Simulation summary

BaHfS3 (barium hafnium sulfide) (space group No. 65); GGA-PBEsol (remark: doubtful); average ε_∞: 9.223; n_∞ (orientational average): 3.037